{"formula": "KLiO", "sg": "P4/nmm", "xc": "DD-RSH-CAM", "calculated electronic band gap from the dielectric-dependent range-separated hybrid DD-RSH-CAM [eV]": 6.44}
{"formula": "rhombohedral Ba3BeO4", "sg": "R-3c", "xc": "DD-RSH-CAM", "calculated electronic band gap from the dielectric-dependent range-separated hybrid DD-RSH-CAM [eV]": 5.62}
{"formula": "rhombohedral LuBi3O6", "sg": "R-3", "xc": "DD-RSH-CAM", "calculated electronic band gap from the dielectric-dependent range-separated hybrid DD-RSH-CAM [eV]": 4.33}
{"formula": "triclinic Cs8Pb7SnO12", "sg": "P1", "xc": "DD-RSH-CAM", "calculated electronic band gap from the dielectric-dependent range-separated hybrid DD-RSH-CAM [eV]": 4.14}